Computed values

fluorinated wurtzite ZnO(10-10) slab, 11.9 F per nm², Ru atom (bonded to 4 O) of intact adsorbed RuO4, coverage 0.75 per nm² by r2SCAN+rVV10 (remark: the surface is metastable, as it has a lower form) → min. Ru-O bond distance 1.67 angstrom, Ru-O bond length (max) 1.72 angstrom, perpendicular height above the outermost heavy atom of the adsorbate-free substrate 0.7 angstrom